Relaxed structures from a DFT study of these cases:
- C on O's site with added H near the interface of amorphous HfO2 on amorphous InGa3Zn2O8
- C on O's site near the interface of amorphous HfO2 on amorphous InGa3Zn2O8

They can include metastable forms and reference structures, such as a clean host or a free molecule. Learned potentials proposed many of the starting structures, and made any amorphous part.

A periodic cell (CGa30Hf40In10O159Zn20, charge +4), relaxed in HSE06:
260
Lattice="11 0 0 0 11 0 0 0 25.96" pbc="T T T"
Ga 0.923 4.895 0.183
O 0.655 1.398 0.415
Ga 1.9 9.347 0.541
O 4.459 10.925 0.638
O 4.609 5.721 0.744
O 0.632 8.045 0.801
Zn 4.925 1.83 0.939
O 10.351 5.848 0.941
O 3.533 8.441 0.894
In 9.732 2.438 0.995
O 7.791 9.939 1.327
O 1.919 5.602 1.625
O 7.285 5.835 1.716
Zn 7.381 0.819 1.756
Zn 7.203 7.944 1.766
In 9.861 9.818 1.825
O 1.091 10.367 1.898
O 3.258 1.949 2.025
Zn 5.812 4.542 2.043
Ga 1.474 1.315 2.113
Ga 4.626 9.754 2.081
O 6.316 2.602 2.171
Zn 2.77 3.833 2.196
Ga 0.579 6.816 2.27
O 9.163 7.779 2.322
O 9.432 0.877 2.438
In 3.561 6.795 2.407
O 0.904 3.147 2.502
O 9.024 3.699 2.491
Ga 9.021 5.577 2.503
O 5.377 8.089 2.799
O 5.867 0.047 2.989
O 4.185 4.745 3.247
O 1.791 7.864 3.196
O 3.424 10.178 3.417
O 10.702 5.796 3.546
Zn 4.15 1.031 3.587
Zn 7.687 2.907 3.611
Ga 1.581 9.702 3.656
O 1.215 0.767 4.002
Ga 0.378 4.137 3.966
O 10.356 9.641 3.981
O 8.293 6.036 4.261
In 10.133 0.784 4.449
In 9.139 7.937 4.473
Ga 6.819 10.655 4.481
Ga 5.609 7.868 4.647
O 3.772 6.88 4.653
O 7.221 8.909 4.693
O 8.082 0.989 4.924
O 10.339 2.972 4.977
Ga 3.61 4.999 4.996
O 3.718 2.087 5.083
O 1.8 4.647 5.134
O 6.827 3.577 5.167
O 1.739 9.395 5.508
Ga 7.366 5.251 5.584
O 6.104 6.534 5.776
Ga 2.894 8.046 5.765
In 1.994 1.297 5.867
O 5.896 0.285 5.957
Zn 5.187 2.838 6.015
O 4.646 8.747 6.218
O 10.845 0.226 6.481
O 9.805 7.812 6.458
O 4.244 4.478 6.645
Zn 0.124 9.207 6.561
Ga 7.456 1.227 6.703
Ga 10.42 3.347 6.755
Zn 1.586 5.28 7.008
Ga 4.719 10.414 7.029
O 1.044 2.566 7.206
O 2.138 7.194 7.193
O 3.046 0.133 7.287
O 8.08 5.332 7.337
O 10.712 5.025 7.395
Zn 5.815 7.409 7.406
O 9.036 2.357 7.53
O 6.273 2.318 7.586
Ga 9.552 6.452 7.641
O 8.245 10.823 7.74
Ga 9.921 0.65 7.979
Ga 4.192 4.414 8.526
In 7.524 3.762 8.597
O 0.521 9.46 8.553
O 7.242 7.877 8.7
Ga 2.116 10.397 8.688
O 5.594 10.409 8.67
O 2.473 5.087 8.833
O 4.66 6.753 8.769
Zn 1.746 2.448 8.912
Ga 2.935 7.208 8.862
Ga 7.3 9.689 8.873
O 3.758 2.661 9.109
Zn 5.428 1.516 9.285
O 3.251 9.091 9.28
O 5.804 4.591 9.371
O 9.996 7.046 9.403
O 10.149 0.922 9.759
O 1.886 0.676 9.95
Ga 0.379 8.189 9.881
O 7.185 2.284 10.059
In 6.272 6.516 10.118
O 1.777 7.024 10.303
Ga 8.512 1.155 10.527
O 8.111 5.062 10.544
Ga 4.399 9.848 10.511
O 7.997 10.376 10.516
O 1.118 3.241 10.563
Ga 1.767 5.068 10.644
O 4.605 0.622 10.847
Ga 9.507 6.156 10.986
Zn 0.459 0.064 11.108
O 5.831 8.748 11.054
In 3.178 2.175 11.175
O 3.289 4.312 11.497
O 0.51 9.105 11.498
O 0.077 5.349 11.633
Zn 7.349 3.567 11.733
Ga 7.102 9.707 11.944
O 5.475 6.343 11.985
O 8.762 2.118 12.085
In 10.691 3.121 12.087
O 3.488 9.207 12.204
C 9.133 7.509 12.479
Ga 4.584 4.891 12.603
Ga 1.835 8.348 12.577
O 0.1 1.052 12.711
O 8.23 8.387 12.684
Zn 5.052 7.992 12.817
O 5.92 3.647 12.947
O 2.79 1.345 12.976
O 2.153 6.565 13.048
O 6.173 10.819 13.011
Zn 3.795 10.744 13.382
O 9.861 7.202 13.469
Zn 9.393 1.037 13.603
O 9.605 4.321 13.588
O 1.107 3.51 13.68
Hf 0.47 5.383 13.841
Hf 1.378 1.496 14.409
O 4.355 5.24 14.434
O 1.867 8.546 14.464
Hf 6.525 0.819 14.674
O 5.016 8.019 14.734
O 8.358 10.952 14.8
Hf 3.223 6.946 14.937
Zn 8.608 6.673 14.992
O 4.932 2.026 15.084
O 7.515 2.6 15.072
Hf 5.831 3.919 15.097
O 2.813 10.903 15.09
O 10.172 2.055 15.212
O 0.275 10.87 15.326
O 1.74 5.654 15.436
O 7.375 5.226 15.461
Hf 9.159 3.806 15.588
O 10.217 5.671 15.578
O 5.458 10.522 15.705
O 2.314 2.251 16.038
O 7.998 7.995 16.136
Hf 1.49 9.521 16.232
Hf 9.574 0.419 16.368
Hf 3.981 0.888 16.53
Hf 6.174 8.749 16.46
O 2.864 7.873 16.732
O 10.989 7.968 16.751
O 0.036 3.832 17.076
O 5.568 3.973 17.094
Hf 0.617 6.047 17.08
O 5.481 7.035 17.365
O 8.483 4.19 17.528
O 7.894 10.064 17.541
O 2.711 10.512 17.64
O 5.776 1.13 17.678
O 10.559 10.232 17.692
Hf 1.816 3.086 17.765
Hf 6.888 5.549 17.805
Hf 9.254 8.477 17.805
O 9.434 1.641 17.946
O 2.235 5.05 18.032
O 3.51 2.057 18.26
O 5.384 9.392 18.265
O 8.262 6.869 18.622
Hf 3.82 7.99 18.558
O 0.969 1.571 18.757
Hf 9.925 3.546 18.841
Hf 5.41 2.838 18.869
O 10.739 5.704 18.889
O 1.746 7.604 19.101
Hf 6.509 10.932 19.255
Hf 10.243 0.366 19.396
O 6.157 4.783 19.461
Hf 2.796 0.43 19.552
O 10.17 8.361 19.62
O 3.909 6.392 19.72
O 7.058 2.081 19.797
O 0.908 3.804 20.035
Hf 1.813 5.689 19.969
O 4.765 0.89 20.11
O 3.391 9.429 20.097
O 8.455 10.709 20.108
O 8.826 4.503 20.176
O 0.953 10.661 20.272
Hf 9.481 6.46 20.441
O 9.918 2.087 20.523
O 4.351 3.409 20.517
Hf 0.979 8.698 20.661
O 6.247 9.779 21.031
O 2.445 1.663 21.209
Hf 7.692 3.235 21.349
Hf 4.81 5.284 21.256
O 0.441 6.705 21.311
O 8.108 7.662 21.32
Hf 0.649 2.396 21.542
O 2.703 5.533 21.766
Hf 4.478 9.04 21.906
Hf 8.175 9.606 21.852
O 6.701 4.867 22.027
O 5.379 7.166 22.043
O 10.345 9.484 21.96
Hf 4.316 2.006 22.076
O 2.394 8.361 22.154
O 9.183 5.636 22.397
O 6.325 2.124 22.521
O 4.234 10.952 22.546
O 4.317 3.97 22.949
Hf 7.32 6.649 22.945
O 8.771 2.838 23
O 0.577 3.557 23.114
Hf 1.729 6.717 23.128
O 0.493 0.991 23.234
O 7.351 8.658 23.538
O 8.755 10.766 23.508
Hf 10.744 10.185 23.766
Hf 9.697 4.435 23.929
O 0.413 8.216 23.961
O 4.368 8.916 24.029
O 3.26 1.737 24.086
Hf 7.199 2.175 24.422
O 3.208 6.334 24.425
O 0.393 5.81 24.522
O 5.898 5.937 24.49
O 6.151 0.306 24.649
Hf 3.994 10.855 24.576
Hf 1.347 2.202 24.684
O 8.635 6.421 24.678
Hf 4.236 4.471 24.831
O 1.984 10.332 24.971
O 8.164 3.848 25.186
Hf 7.577 9.968 25.168
O 5.537 3.005 25.416
Hf 10.27 7.385 25.394
Hf 4.751 7.452 25.356
O 10.778 3.515 25.516
O 9.689 9.414 25.51
O 2.422 3.825 25.581
Zn 7.308 5.447 25.817
O 8.269 1.208 25.887
O 6.404 8.362 25.955

A periodic cell (CGa30Hf40In10O159Zn20, charge +3, net moment 1 μB), relaxed in HSE06:
260
Lattice="11 0 0 0 11 0 0 0 25.96" pbc="T T T"
O 6.381 8.363 0
Ga 0.904 4.891 0.188
O 0.638 1.398 0.422
Ga 1.884 9.339 0.544
O 4.445 10.924 0.638
O 4.594 5.721 0.751
O 0.609 8.044 0.809
Zn 4.909 1.829 0.938
O 3.518 8.438 0.896
In 9.703 2.434 0.988
O 10.332 5.842 0.952
O 7.773 9.937 1.333
O 1.905 5.601 1.625
Zn 7.361 0.817 1.749
O 7.272 5.83 1.72
Zn 7.189 7.94 1.766
In 9.847 9.816 1.823
O 1.084 10.365 1.9
O 3.248 1.946 2.029
Ga 1.462 1.316 2.117
Zn 5.8 4.538 2.052
Ga 4.615 9.753 2.08
O 6.302 2.599 2.166
Zn 2.762 3.833 2.196
Ga 0.567 6.813 2.274
O 9.149 7.778 2.319
O 9.425 0.873 2.432
In 3.55 6.792 2.41
O 0.901 3.149 2.51
O 9.005 3.691 2.493
Ga 9.009 5.568 2.507
O 5.367 8.09 2.8
O 5.853 0.048 2.985
O 1.784 7.861 3.188
O 4.175 4.741 3.251
O 3.418 10.177 3.421
Zn 4.138 1.033 3.597
Zn 7.673 2.888 3.614
O 10.694 5.794 3.551
Ga 1.576 9.698 3.656
O 1.214 0.763 4.002
Ga 0.385 4.141 3.976
O 10.346 9.642 3.975
O 8.287 6.037 4.26
In 10.132 0.785 4.444
In 9.134 7.938 4.473
Ga 6.817 10.659 4.471
Ga 5.604 7.87 4.647
O 3.764 6.878 4.652
O 7.217 8.912 4.685
O 8.075 1.008 4.896
O 10.345 2.97 4.977
Ga 3.611 4.999 5.004
O 3.704 2.095 5.088
O 1.8 4.656 5.143
O 6.799 3.582 5.15
O 1.73 9.371 5.503
Ga 7.362 5.243 5.58
O 6.099 6.527 5.764
Ga 2.897 8.038 5.779
O 5.89 0.301 5.935
In 1.985 1.292 5.878
Zn 5.171 2.842 6.035
O 4.652 8.742 6.207
O 10.864 0.23 6.468
O 9.806 7.814 6.454
Zn 0.129 9.206 6.575
Ga 7.459 1.235 6.687
O 4.236 4.49 6.66
Ga 10.426 3.35 6.754
Zn 1.607 5.266 7.036
Ga 4.732 10.411 7.015
O 1.053 2.58 7.211
O 2.166 7.184 7.215
O 3.052 0.108 7.265
O 8.092 5.318 7.319
O 10.722 5.029 7.383
Zn 5.807 7.38 7.405
O 9.039 2.355 7.511
O 6.288 2.329 7.579
Ga 9.554 6.449 7.634
O 8.262 10.803 7.66
Ga 9.918 0.649 7.957
O 0.568 9.434 8.546
In 7.545 3.767 8.619
Ga 4.209 4.426 8.554
O 5.618 10.406 8.637
O 7.25 7.855 8.667
Ga 2.165 10.372 8.696
O 4.674 6.741 8.788
Ga 7.317 9.673 8.829
Zn 1.737 2.448 8.927
O 2.478 5.082 8.862
Ga 2.956 7.216 8.892
O 3.775 2.659 9.083
Zn 5.458 1.512 9.274
O 3.317 9.087 9.291
O 5.829 4.608 9.384
O 10.022 7.023 9.392
O 10.188 0.933 9.725
O 1.923 0.671 9.925
Ga 0.39 8.176 9.882
O 7.214 2.266 10.053
In 6.307 6.548 10.141
O 1.806 7.034 10.336
O 8.028 10.366 10.403
Ga 8.55 1.136 10.521
O 8.16 5.013 10.512
Ga 4.487 9.837 10.535
O 1.158 3.198 10.614
Ga 1.803 5.037 10.682
O 4.64 0.628 10.825
Ga 9.562 6.092 10.968
Zn 0.506 0.06 11.073
O 5.957 8.829 11.121
In 3.212 2.176 11.152
O 3.363 4.307 11.475
O 0.549 9.104 11.483
O 0.129 5.315 11.631
Zn 7.404 3.524 11.738
O 5.473 6.38 11.981
Ga 7.287 9.828 12.016
O 8.809 2.09 12.091
In 10.69 3.069 12.159
O 3.549 9.207 12.182
C 9.159 7.392 12.457
Ga 1.92 8.322 12.502
Ga 4.642 4.895 12.598
O 8.14 8.133 12.589
O 0.12 0.97 12.722
O 2.838 1.348 12.947
Zn 5.193 8.059 12.852
O 5.991 3.669 12.963
O 2.199 6.535 13.029
O 6.103 10.833 13.073
Zn 9.358 0.406 13.239
Zn 3.936 10.786 13.338
O 9.921 7.213 13.458
O 1.168 3.528 13.638
O 9.643 4.372 13.603
Hf 0.501 5.405 13.841
Hf 1.43 1.522 14.366
O 4.393 5.217 14.432
O 1.928 8.53 14.4
Hf 6.583 0.832 14.715
O 5.03 8.014 14.764
Hf 3.272 6.92 14.894
O 8.423 10.968 14.912
Zn 8.635 6.731 14.991
O 4.996 2.03 15.114
O 7.587 2.617 15.14
Hf 5.899 3.929 15.11
O 2.905 10.892 15.05
O 10.368 2.193 15.191
O 0.366 10.902 15.316
O 1.77 5.651 15.444
O 7.402 5.269 15.465
Hf 9.221 3.865 15.595
O 10.258 5.745 15.597
O 5.529 10.535 15.756
O 2.375 2.264 15.993
O 8.011 8.067 16.113
Hf 1.568 9.5 16.133
Hf 9.729 0.645 16.245
Hf 4.006 0.871 16.527
Hf 6.167 8.768 16.568
O 2.842 7.816 16.713
O 0.035 8.063 16.75
O 0.053 3.897 17.076
O 5.585 3.98 17.107
Hf 0.685 6.152 17.096
O 5.484 7.042 17.441
O 8.504 4.25 17.529
O 2.639 10.539 17.605
O 5.762 1.131 17.717
Hf 1.823 3.112 17.685
O 10.314 10.313 17.667
Hf 6.893 5.544 17.842
Hf 9.206 8.508 17.801
O 7.599 9.812 17.827
O 9.386 1.738 17.917
O 2.257 5.05 18.064
O 3.486 2.055 18.249
O 5.155 9.442 18.284
O 8.262 6.868 18.632
Hf 3.758 7.97 18.559
O 0.917 1.642 18.703
Hf 9.947 3.605 18.839
Hf 5.375 2.84 18.876
O 10.745 5.727 18.879
O 1.699 7.574 19.069
Hf 6.443 10.899 19.289
Hf 10.146 0.428 19.352
Hf 2.721 0.45 19.522
O 6.136 4.771 19.492
O 10.158 8.378 19.611
O 6.995 2.071 19.826
O 3.883 6.411 19.775
Hf 1.79 5.677 19.996
O 4.676 0.882 20.135
O 0.855 3.838 20.11
O 3.235 9.428 20.114
O 8.8 4.534 20.169
O 0.854 10.699 20.216
O 8.414 10.764 20.161
Hf 9.474 6.484 20.43
O 9.858 2.137 20.519
O 4.296 3.416 20.515
Hf 0.974 8.73 20.631
O 6.201 9.751 21.048
O 2.382 1.656 21.209
Hf 7.681 3.239 21.329
Hf 4.79 5.277 21.276
O 0.43 6.734 21.31
O 8.087 7.665 21.322
Hf 0.59 2.394 21.554
O 2.675 5.535 21.798
Hf 4.417 9.028 21.91
Hf 8.159 9.607 21.855
O 6.686 4.866 22.042
O 10.331 9.471 21.973
Hf 4.276 1.991 22.055
O 5.352 7.165 22.069
O 2.351 8.376 22.183
O 9.176 5.646 22.402
O 6.29 2.131 22.518
O 4.197 10.941 22.55
Hf 7.305 6.649 22.944
O 8.745 2.839 22.998
O 4.29 3.962 22.953
O 0.547 3.55 23.133
Hf 1.694 6.724 23.134
O 0.46 0.986 23.25
O 8.734 10.764 23.514
O 7.346 8.653 23.55
Hf 10.721 10.176 23.771
Hf 9.671 4.434 23.929
O 0.383 8.211 23.985
O 4.347 8.914 24.029
O 3.231 1.729 24.088
Hf 7.168 2.173 24.408
O 3.179 6.335 24.437
O 0.366 5.808 24.534
O 5.875 5.931 24.497
O 6.128 0.303 24.642
Hf 3.972 10.854 24.576
Hf 1.323 2.2 24.687
O 8.61 6.41 24.688
Hf 4.211 4.47 24.828
O 1.966 10.324 24.977
O 8.141 3.837 25.189
Hf 7.556 9.968 25.172
O 5.513 3.003 25.414
Hf 4.731 7.447 25.354
Hf 10.239 7.379 25.409
O 10.754 3.515 25.525
O 9.664 9.412 25.521
O 2.402 3.82 25.587
Zn 7.281 5.434 25.821
O 8.24 1.202 25.883

A periodic cell (CGa30Hf40In10O159Zn20, charge +3, net moment 1 μB), relaxed in HSE06:
260
Lattice="11 0 0 0 11 0 0 0 25.96" pbc="T T T"
O 6.37 8.394 0.005
Ga 0.92 4.925 0.156
O 0.655 1.434 0.457
Ga 1.871 9.394 0.562
O 4.424 10.954 0.633
O 4.587 5.757 0.757
O 0.563 8.123 0.843
Zn 4.897 1.856 0.95
O 10.341 5.887 0.934
O 3.498 8.471 0.902
In 9.744 2.453 1.037
O 7.794 9.955 1.33
O 1.897 5.622 1.612
O 7.266 5.862 1.731
Zn 7.377 0.842 1.751
Zn 7.177 7.97 1.785
In 9.853 9.812 1.869
O 1.083 10.397 1.946
Zn 5.774 4.576 2.042
O 3.243 1.974 2.061
Ga 4.597 9.782 2.082
Ga 1.461 1.333 2.167
O 6.283 2.638 2.168
Zn 2.743 3.859 2.231
Ga 0.555 6.833 2.269
In 3.536 6.819 2.425
O 9.126 7.788 2.381
O 9.441 0.882 2.461
O 8.99 3.721 2.505
Ga 8.995 5.602 2.536
O 0.89 3.16 2.558
O 5.342 8.11 2.817
O 5.851 0.069 2.97
O 1.773 7.881 3.185
O 4.15 4.783 3.28
O 3.418 10.197 3.445
O 10.686 5.811 3.545
Zn 4.131 1.052 3.629
Zn 7.643 2.923 3.62
Ga 1.585 9.708 3.698
Ga 0.367 4.166 4.014
O 10.312 9.659 4.043
O 1.202 0.768 4.062
O 8.291 6.032 4.311
In 10.119 0.805 4.497
In 9.114 7.941 4.537
Ga 6.798 10.65 4.46
O 3.726 6.914 4.691
Ga 5.566 7.872 4.673
O 7.184 8.905 4.702
O 8.041 1.023 4.871
O 10.329 2.998 5.02
Ga 3.58 5.039 5.04
O 3.676 2.104 5.12
O 6.779 3.59 5.179
O 1.769 4.706 5.176
O 1.691 9.354 5.543
Ga 7.35 5.247 5.625
O 6.053 6.506 5.774
O 5.863 0.268 5.929
In 1.965 1.307 5.943
Ga 2.867 8.04 5.864
Zn 5.131 2.878 6.054
O 4.63 8.733 6.266
O 9.756 7.833 6.539
O 10.853 0.301 6.571
Zn 0.065 9.262 6.607
Ga 7.419 1.235 6.652
O 4.163 4.5 6.714
Ga 10.417 3.388 6.799
Zn 1.586 5.254 7.104
Ga 4.736 10.408 7.065
O 1.083 2.68 7.239
O 3.049 0.094 7.307
O 2.172 7.162 7.3
O 8.054 5.305 7.379
Zn 5.732 7.348 7.426
O 9.011 2.388 7.517
O 10.689 5.067 7.454
O 6.239 2.294 7.563
O 8.263 10.805 7.568
Ga 9.49 6.47 7.742
Ga 9.845 0.703 8.065
In 7.524 3.674 8.601
Ga 4.178 4.396 8.614
O 7.215 7.83 8.628
O 0.575 9.414 8.559
Ga 7.372 9.649 8.722
Ga 2.174 10.328 8.734
O 5.649 10.383 8.685
O 4.654 6.684 8.849
Zn 1.742 2.417 8.956
O 2.46 5.104 8.981
Ga 2.936 7.186 8.992
O 3.753 2.63 9.147
Zn 5.431 1.5 9.326
O 3.361 9.065 9.329
O 5.827 4.53 9.4
O 9.932 7.057 9.523
O 10.054 1.01 9.834
O 1.902 0.646 9.935
Ga 0.315 8.203 9.912
O 7.162 2.193 10.037
In 6.332 6.463 10.122
O 8.26 10.185 10.245
O 1.771 7.082 10.458
O 8.075 5.184 10.603
Ga 4.53 9.813 10.587
O 1.152 3.122 10.656
Ga 8.385 1.058 10.799
Ga 1.769 4.94 10.766
O 4.662 0.586 10.91
Zn 0.421 0.13 11.049
In 3.162 2.041 11.248
Ga 9.485 6.19 11.199
O 6.024 8.735 11.224
O 0.567 9.17 11.47
O 3.332 4.174 11.566
O 0.075 5.275 11.64
Zn 7.353 3.641 11.672
Ga 7.532 9.56 11.791
O 8.745 2.367 12.047
O 5.459 6.272 11.972
In 10.616 3.008 12.136
O 3.571 9.078 12.146
Ga 1.885 8.146 12.348
O 7.249 0.239 12.406
Ga 4.636 4.796 12.63
O 10.935 0.844 12.758
C 9.386 7.494 12.82
Zn 5.143 7.935 12.834
O 8.923 8.816 12.787
O 2.675 1.093 12.994
O 5.994 3.556 12.991
O 2.245 6.442 13.037
O 10.558 7.412 13.398
O 1.096 3.465 13.537
Zn 3.239 10.329 13.603
Zn 9.989 10.374 13.607
O 9.601 4.476 13.688
Hf 0.448 5.401 13.841
Hf 6.863 0.974 14.236
O 2.066 8.62 14.293
Hf 1.325 1.593 14.408
O 4.417 5.166 14.461
O 4.994 7.954 14.732
Zn 8.548 6.665 14.765
Hf 3.224 6.847 14.861
O 8.453 10.909 14.851
O 5.166 1.94 15.036
Hf 5.903 3.872 15.138
O 7.708 2.571 15.191
O 5.822 10.535 15.201
O 0.208 10.796 15.237
O 10.433 2.246 15.276
O 1.733 5.58 15.414
O 2.83 10.899 15.408
O 7.364 5.248 15.512
O 10.226 5.822 15.62
Hf 9.261 3.934 15.68
O 2.348 2.515 15.8
O 8.014 8.01 16.04
Hf 9.595 0.744 16.218
Hf 1.444 9.428 16.213
Hf 4.452 0.647 16.436
Hf 6.149 8.797 16.353
O 2.639 7.665 16.671
O 10.946 8.067 16.78
O 0.08 3.947 17.099
O 5.527 3.985 17.099
Hf 0.701 6.174 17.086
O 5.478 7.207 17.471
O 4.726 9.767 17.5
Hf 1.907 3.098 17.563
O 8.507 4.314 17.574
O 10.094 10.353 17.611
O 6.014 1.161 17.695
Hf 6.866 5.601 17.798
Hf 9.092 8.493 17.783
O 9.396 1.816 17.93
O 7.384 9.671 17.921
O 2.193 10.099 17.909
O 3.552 1.846 18.027
O 2.277 5.024 18.062
Hf 3.65 8.129 18.452
O 0.989 1.629 18.616
O 8.228 6.854 18.66
Hf 5.374 2.84 18.851
Hf 10.004 3.646 18.869
O 10.767 5.763 18.889
O 1.681 7.603 19.095
Hf 10.227 0.47 19.297
Hf 6.592 0.052 19.356
Hf 2.749 0.418 19.444
O 6.12 4.787 19.443
O 10.104 8.406 19.592
O 3.883 6.519 19.703
O 7.028 2.131 19.843
Hf 1.81 5.704 19.968
O 3.516 9.487 20.048
O 4.75 0.952 20.058
O 0.852 3.869 20.164
O 8.825 4.545 20.189
O 8.491 10.832 20.169
O 0.869 10.732 20.27
O 4.245 3.454 20.436
Hf 9.465 6.487 20.438
O 9.931 2.137 20.497
Hf 0.87 8.744 20.615
O 6.254 9.788 20.982
O 2.421 1.629 21.145
Hf 4.785 5.345 21.176
O 0.409 6.755 21.324
O 8.102 7.682 21.341
Hf 7.687 3.301 21.36
Hf 0.636 2.384 21.552
O 2.704 5.598 21.764
Hf 4.463 9.056 21.878
Hf 8.183 9.626 21.857
Hf 4.28 2.03 22.02
O 6.662 4.916 22.002
O 5.359 7.192 22.044
O 10.321 9.448 21.996
O 2.364 8.432 22.08
O 9.144 5.642 22.417
O 6.292 2.174 22.517
O 4.27 10.977 22.529
O 4.289 3.99 22.901
O 8.76 2.842 22.995
Hf 7.288 6.674 22.952
O 0.557 3.536 23.145
Hf 1.727 6.793 23.102
O 0.476 0.991 23.257
O 7.297 8.703 23.522
O 8.741 10.785 23.51
Hf 10.733 10.198 23.784
Hf 9.695 4.437 23.919
O 3.23 1.752 24.041
O 0.458 8.26 24.004
O 4.315 8.937 24.027
Hf 7.17 2.206 24.419
O 3.184 6.362 24.422
O 0.379 5.836 24.494
O 5.869 5.965 24.495
Hf 3.987 10.884 24.558
O 6.141 0.33 24.661
Hf 1.334 2.209 24.7
O 8.602 6.506 24.69
Hf 4.218 4.494 24.779
O 1.966 10.389 24.997
O 8.118 3.908 25.134
Hf 7.563 9.98 25.168
O 5.5 3.026 25.404
Hf 10.266 7.401 25.39
Hf 4.714 7.478 25.366
O 10.755 3.543 25.541
O 9.662 9.427 25.496
O 2.411 3.845 25.556
Zn 7.298 5.497 25.826
O 8.253 1.266 25.903
